{"formula": "otherwise clean (10-10)-oriented GaN surface", "case": "reaction GaCl2* + H* → GaCl* + HCl(g) (elimination from an adsorbed fragment; the group's Cl leaves with the other site's H) at two bonded surface atoms (Ga-H and N-GaCl2), surface cell area 1.32 nm²", "xc": "r²SCAN+rVV10", "remark": "the saddle covers only part of the step; the surface rearranged as it relaxed", "d(Cl–H) at the TS (bond formed) [Å]": 3.79, "transition-state interatomic distance of the Ga–Cl bond broken in the reaction [Å]": 2.32, "transition-state interatomic distance of the Ga–H bond broken in the reaction [Å]": 2.05, "lower bound on the imaginary vibrational wavenumber of the transition state [cm-1]": 228}